## lattice diffusion of S in Ru
GGA-PBEsol results
remark: the same calculation in r2SCAN missed its lab check
energy barrier for migration of the pair formed by S on a Ru site and a Ru vacancy: 1.60 eV
migration barrier of the S interstitial or interstitialcy: 0.99 eV

## hydroxylated monoclinic ZrO₂(1̄11) surface (4.5 bridging OH/nm²), surface Zr atom (bonded to 6 O, and to N of the adsorbate; 1.3 Å below the adsorbate-free surface's top heavy atom) beside intact adsorbed benzotriazole, surface coverage 0.75 nm⁻²
HSE06 ΔSCF on r2SCAN+rVV10 geometries results
remark: its lab check passed, but had no case like this; its calibration, in a metal, may not carry over; at best metastable, as a reacted form is lower; a bond of the surface opens; less sure for a transition metal in a compound
binding energy E_b of the zirconium 3d5/2 level with respect to the vacuum level of the surface without adsorbates (calibrated to one measured line): 186.38 eV

## a-ZrO₂ on a-SiO₂, O atom (bonded to 1 Si at 1.60 Å and 1 Zr at 2.00 Å with an angle of 102°; 2.3 Å from the defect's centre; 1.4 Å into the amorphous SiO2 from the interface) at interstitial H (charge -1; 2.5 Å into the amorphous SiO2 from the interface) in a stack
HSE06 ΔSCF results
remark: atoms' shifts narrowly missed their lab check; one small model of the interface
O 1s core-level shift relative to the same atom in the defect-free structure: -0.29 eV

## the gas-phase protolysis Ti(CH3)2Cp2 + N2H4 → Ti(NH2NH)(CH3)Cp2 + CH4
PBE0-D3(BJ)//ωB97X-D3(BJ) results
remark: the same calculation in ωB97M-V missed its lab check on activation energies
activation enthalpy ΔH‡ at 298 K for the singlet pathway from isolated reactants: 95.5 kJ/mol

## polar o-ZrO₂ with 12.5% of the cations replaced by Ti, (111) thin film, -2% epitaxial strain, one Zr₂₈Ti₄O₆₄ SQS supercell, lowest unconstrained path found for ferroelectric switching of 32 f.u.
r2SCAN+rVV10 results
remark: not checked against measurements
polarization reversal barrier: 17.3 meV per formula unit

## bare Ge(100), with buckled dimers (p(2×2)), band of the symmetric Si-C stretch of CH3 bonded to Si (one mode per cell) at the reacting site after the step SiMe3(NMe2) → SiMe3* + NMe2*, 1.3 nm² cell
r2SCAN+rVV10 results
remark: the product may have lower forms
ω_harm: 620 cm-1
ω_harm (D in place of H): 556 cm-1

## Si, nearest-neighbor Cᵢ–Ge_Si pair, M_tot = 1 μ_B at q = +1, M_tot = 0 μ_B at q = 0
HSE results
remark: such barriers missed their lab check, and real ones can be far lower
classical e⁻ capture barrier (CCD curve crossing, q_initial = +1): 1.25 eV
Marcus barrier for electron capture in charge state +1: 1.20 eV
classical hole capture barrier at charge 0 from the configuration coordinate diagram: 0.14 eV
non-radiative hole-capture barrier by Marcus theory, starting from charge state 0: 0.11 eV

## aqueous cleavage of the Sn-O bond of Sn(CH3)(OH)2-OSn(OH)2CH3 (a cluster model of a tin-oxo resist) by two HF, extra explicit H2O: 3, etchant: 1 mol/L, preassociated, pathway: metal binds incoming ligand first
r2SCAN-D4/SMD//B3LYP-D4 results
remark: this method missed its lab check; the metal has fewer neighbors than in many solids, so may react far more easily than its film; the metal may hold too few waters; ωB97M-V's barriers on metals are below measured ones; forms with a further bridge, which can be much lower, were left out
log10 of the Eyring rate constant per bond (s⁻¹) at 25 °C and 1 M preassociated etchant: 6.3

## amorphous In2O3, O atom (bonded to 4 In; 2.98 Å from the defect) at an O vacancy (charge 0; the missing O was bonded to 4 In; nearest metals In at 1.9 Å, In at 2.1 Å, In at 2.3 Å, In at 2.8 Å and In at 3.9 Å)
r²SCAN results
remark: such values missed their lab check; a learned potential made the glass; the structure isn't a minimum in HSE06; it may ionize in a larger cell
NQCC C_Q for ¹⁷O: 4.97 MHz
η_Q: 0.51

## H/Ge(001)-(2×1), H-covered everywhere but the reaction site, reaction Ge2H6(g) → Ge2H5* + H* (dissociative adsorption; Ge2H5 goes to the Ge atom and H to the Sn atom) at the two atoms of one dimer (bare Ge and bare Sn), lateral cell area of 2.56 nm²
rev-vdW-DF2//r2SCAN+rVV10 results
remark: not checked against measurements
precursor-state adsorption energy before reaction (negative = bound): -0.48 eV
energy change on going from the separated reactants to the product: -1.12 eV

## Ni2Al3 in P-3m1, Pt migration by the vacancy mechanism, on Al's site, paired with a vacancy of Al
PBEsol on r2SCAN geometries results
remark: not checked against measurements; the host rearranges differently round the pair and the lone vacancy; in the lowest pair an atom of Ni has filled the Al vacancy and left its own site empty
vacancy–solute binding energy, positive for attraction: 0.60 eV

## monoclinic HfO2 in P21/c, Al on Hf's site next to Al on Hf's site, charge -1, spin 1/2, about C1 symmetry, nucleus: O with 1 Al at 1.95 Å and 2 Hf at 2.01 to 2.03 Å, 2.54 Å from the atom with the most spin
DD-PBE0 on HSE06 geometries results
remark: this charge is never the stable one
¹⁷O A_iso: -5.89 MHz
anisotropic ¹⁷O hyperfine coupling constant b (A∥ = a + 2b): -6.26 MHz
e²qQ/h for ¹⁷O: -0.74 MHz
N↑ − N↓ in the atom's Voronoi cell: 0.034 electrons

## wurtzite ZnO with S on 8.33% of the anion sites, stress-free, Zn48O44S4 cell, lowest unconstrained path found for polarization reversal in 48 formula units
LDA results
remark: not checked against measurements
polarization reversal barrier: 67.0 meV per formula unit

## O vacancy near the interface of Hf₀.₅Zr₀.₅O₂/SiO₂ on the Si(001) substrate, 4.6 Å into the amorphous Hf0.5Zr0.5O2 from interface 2, the first interface of SiO2 with Hf0.5Zr0.5O2, at a site bonded to 2 Hf + 1 Zr
HSE results
remark: one site in one model; one charge is only metastable; the glass itself may hold the carrier; not converged with the cell's size; a lower structure may be missing; this method missed its lab check; includes rebonding
ΔQ (+2/+1): 7.4 amu^½ Å

## amorphous gallium zinc oxide with an atomic Ga:Zn ratio of 1:5, Zn atom (bonded to 4 O; 3.19 Å from the defect) at interstitial H (charge -1; as a hydroxyl; nearest metals Zn at 2.5 Å, Zn at 2.5 Å, Zn at 2.8 Å, Zn at 2.9 Å and Ga at 3.0 Å)
r²SCAN results
remark: not checked against measurements; a learned potential made the glass; metals trap two of the electrons, and in HSE06 such forms are almost never as stable as charge +1; includes a lasting rearrangement of the glass; without the cell's charged background, about 0.2 eV higher per unit of positive charge; with the core hole its sign may differ
initial-state zinc 1s core-electron binding energy minus its mean value in the film without defects: -0.17 eV
Zn 1s binding energy shift without final-state effects, relative to the same atom in the absence of the defect: 0.22 eV

## ZrSi₂ in Cmcm, vacancy-mediated migration of Ru, Zr-site substitution with a V_Zr partner, c < a < b setting
optB86b-vdW on r2SCAN geometries results
remark: not checked against measurements; activation energies built on it missed their lab check
E_m along [100]: 3.53 eV
upper-bound migration barrier for diffusion in the (010) plane: 3.78 eV
upper bound on the barrier to 3D long-range migration, E_m: 5.11 eV
E_saddle,max (solute hops) − E_min (solute–vacancy pair): 3.53 eV

## NbC in Fm-3m, Ag migration by the vacancy mechanism, on Nb's site, paired with a vacancy of Nb
optB86b-vdW on r2SCAN geometries results
remark: not checked against measurements; an upper bound; activation energies built on it missed their lab check
E_m (3D): 3.55 eV
E_saddle,max (solute hops) − E_min (solute–vacancy pair): 2.45 eV

## CuInP₂S₆-type CuScP₂Se₆ monolayer, upward dipole, relaxed starting from a polar structure
HSE06 on r2SCAN+rVV10 geometries results
remark: not checked against measurements; another form is lower than the polar one
computed E_g: 2.4 eV

## GaAl7N8 in Cm, interstitial Pd, an ordered alloy
HSE results
Pd–N nearest-neighbour bond length for charge +3: 2.12 Å
Pd–N nearest-neighbour bond length for charge +2: 2.09 Å
Pd–N nearest-neighbour bond length for charge +1: 2.02 Å
Pd–N nearest-neighbour bond length for charge 0: 2.02 Å
Pd–N nearest-neighbour bond length for charge -1: 2.00 Å
Pd–N nearest-neighbour bond length for charge -2: 2.00 Å

## GaN (P63mc) with Hf on 1.39% of the Ga sites (6.1×10²⁰ cm⁻³), periodic array of neutral dopants, at the undoped r2SCAN lattice, no spin-orbit coupling
TASK on r2SCAN geometries results
remark: the same calculation in HSE06 missed its lab check
Fermi level position above the VBM: 3.938 eV
shift of the absorption edge to higher energy: 1.083 eV
conduction-electron optical mass m_opt: 0.366 m₀
bare plasma frequency ω_p: 1.52 eV

## product complex (PC) for the silylation GaF₃(g) + Si₂Cl₆(g) → Ga(SiCl₃)F₂(g) + SiCl₃F(g), spin singlet
r2SCAN-D4//ωB97X-D3(BJ) results
remark: not checked against measurements
relative enthalpy ΔH at 298 K (isolated reactants taken as zero): -133.1 kJ/mol

## reaction Zn(C2H5)2(g) + 1/4 [CuCl]4(g) → Cu(s) + Zn(C2H5)Cl(g) + 1/2 C2H4(g) + 1/2 C2H6(g)
CCSD(T) with measured sublimation enthalpies results
ΔH_298K for the reaction: -0.74 eV

## SiO₂ layer on Si(001), Si dangling bond (backed by three Si, a centre of the Pb family) near the interface, 0.9 Å into the Si from interface 1, total charge -1, reaction: Si-H + H in a bond of the channel → bare Si + H2
HSE results
remark: one path at one site in one model; the bonds that change differ from those named; the reactants have a lower arrangement; this method missed its lab check
barrier for the forward reaction: 0.39 eV
ΔE = E_final − E_initial: -0.15 eV

## α-cristobalite SiO₂(101) surface with 4.9 single silanol groups per nm², C atom (in C2H7NOSb; bonded to 3 H and N; C-N 1.46 Å) of the adsorbed product of the step O-Sb(NMe2)2* + H2O → O-Sb(NMe2)(OH)* + HNMe2 (earlier: Sb(NMe2)3 binds at O-H and loses NMe2 as HNMe2), surface coverage 0.61 nm⁻²
r2SCAN ΔSCF on r2SCAN+rVV10 geometries results
remark: not checked against measurements; the product may have lower forms
initial-state part of the C 1s shift (relative to C bonded to 3 H and N in gaseous Sb(NMe2)3): 1.00 eV

## Ni₂Si in Pnma, Nbᵢ diffusion, cell setting with b < a < c
r²SCAN results
Bader charge on Nb in the most stable configuration: 1.19 e
magnetic moment of Nb in the lowest-energy state: 0 μB
defect relaxation volume in the ground state: 27.3 Å3
closest Nb-Si contact in the lowest-energy structure: 2.52 Å
closest Nb-Ni contact in the lowest-energy structure: 2.65 Å

## PtAl2 in Fm-3m, Ge on Pt's site, rich limits set by the pure elements or spontaneous vacancies, ignoring other compounds
r²SCAN results
remark: not checked against measurements
solution energy of Ge under Pt-rich conditions, relative to bulk Ge: 2.06 eV
solution energy of Ge under Al-rich conditions, relative to bulk Ge: -0.84 eV

## gaseous CuCl2, name: copper dichloride
r2SCAN-D4//ωB97X-D3(BJ) results
remark: the double hybrid and the other functionals disagree
EA (adiabatic): 3.77 eV

## CrF3(01-12) at its fivefold site, reaction Cr(CH3)2* + F* → Cr vacancy + CrF(CH3)2(g) at a top Cr atom (originally bonded to 5 F), 1.27 nm² cell
rev-vdW-DF2//r2SCAN+rVV10 results
remark: not checked against measurements; a state may be metastable; includes a rearrangement of the surface; its electronic state is in doubt
energy cost of releasing the etch product from the surface into the gas phase: 3.86 eV

## SiO₂/GaN(11̄00), O atom (bonded to 1 Si at 1.58 Å and 1 Ga at 1.79 Å with an angle of 124°; 4.6 Å from the defect's centre; 0.6 Å into the amorphous SiO2 from the interface) at an O vacancy (charge 0; 1.4 Å into the amorphous SiO2 from the interface) in a stack
r2SCAN ΔSCF on HSE06 geometries results
remark: atoms' shifts narrowly missed their lab check; one small model of the interface
ΔE_B(O 1s) referenced to the average line position inside the a-SiO₂ layer without the defect: -1.80 eV

## N-on-O substitutional defect near the amorphous HfO₂/amorphous In₃GaZn₂O₈ heterointerface, interface 1, depth 0.5 Å into a-In₃GaZn₂O₈, CN(Ga) = 1, CN(Hf) = 1, CN(Zn) = 1
HSE results
remark: one site in one model; this method missed its lab check
one third of the trace of the 14N hyperfine tensor A, atom with the most spin, charge state 0: 27.3 MHz

## GaSb (space group F-43m) doped with 5.5×10²⁰ cm⁻³ Sc occupying 3.12% of the Ga sublattice, ordered neutral dopants, r2SCAN+rVV10 lattice parameters of the pristine host, spin-orbit coupling neglected
LAK on r2SCAN geometries results
remark: not checked against measurements
computed bandgap of the undoped material: 0.762 eV
energy separation of filled and empty bands in the doped crystal at the calculated k-points: 0.856 eV

## 3C-SiC in F4̄3m, point defect Mn_Si, 3C polytype, charge -1, spin 2, about Cs symmetry, nucleus: Si with 4 C at 1.86 to 1.90 Å, 3.07 Å from the atom with the most spin, mean of 4 alike, the lower in isotropic coupling's size of 2 such
DD-PBE0 on HSE06 geometries results
N↑ − N↓ in the atom's Voronoi cell: 0.017 electrons